| crystal | space group | functional | min. optical phonon freq. at Γ (imag. as negative) [cm⁻¹] |
|---|---|---|---|
| AlNiFe₂C | No. 123 | PET-OMat-S (machine-learned potential) | 130.7 |